| compound | symmetry | method | result |
|---|---|---|---|
| La(SeO3)2 | P21/c, no. 14 | DFT-r2SCAN | Bader volume averaged over La sites 18.4 Å^3; Bader volume averaged over Se sites 14.7 Å^3; Bader volume averaged over O sites 16.2 Å^3 |
| rubidium hexafluorotungstate(V) | P-1, no. 2 | DFT-HSE06 | calculated minimum direct energy gap 2.09 eV |
| Y2Co2Te | P63/mmc, no. 194 | DFT-r2SCAN | maximum sphere-projected spin moment 1.66 Bohr magnetons; mean spin-splitting energy over the uppermost 1 eV of the occupied bands 0.004 eV; mean spin splitting ⟨ΔE_s⟩ of the empty bands (lowest 1 eV) 0.014 eV; maximal spin polarization P of the charge current 0.0 %; total energy of the lowest non-AM ordering minus that of the lowest AM ordering -1.1 meV per magnetic atom |
| C9H15N9OZn | Cc, no. 9 | r2SCAN+rVV10 | hole mass 16° off [101] 22 m₀; hole mass 8° off [10−1] 36 m₀ |
| NiPtGa | Pnma | DFT-r2SCAN | electronic density of states N(E_F) with SO coupling 0.49 per eV per atom |
| Ag2Ga4Al3 | C2/m, no. 12 | DFT-r2SCAN | optical reflectivity R at 450 nm 76 %; optical reflectivity R at 550 nm 76 %; optical reflectivity R at 633 nm 77 %; optical reflectivity R at 650 nm 77 % |
| Sb4O6I | C2/m, no. 12 | r2SCAN+rVV10 | electronic density of states N(E_F) with SO coupling 0.24 per eV per atom |
| ScAl2CON | R-3m | r2SCAN shifted to the HSE06 gap | refractive index perpendicular to the c axis at 589 nm 2.67; refractive index along the c axis at 589 nm 2.61 |